Computed values

monoclinic Hf8MoV (space group P2/m), 1 + 1 superlattice by DFT (PBEsol) → density of states within about 0.4 eV of the Fermi level 1.093 states/eV per atom, spin polarisation near the Fermi level -7.17 %, largest spin moment on one atom 1.190 μB
tetragonal AuBaMg2Zn (space group I4mm) by DFT (PBEsol) → density of states within about 0.4 eV of the Fermi level 0.648 states/eV per atom
SrGa3Al (space group I4mm) by DFT (r2SCAN) → density of states within about 0.4 eV of the Fermi level 0.219 states/eV per atom
orthorhombic Ge4Ta2TiV4Zr (space group Pmm2), 1 + 1 superlattice by DFT (LDA) → density of states within about 0.4 eV of the Fermi level 0.533 states/eV per atom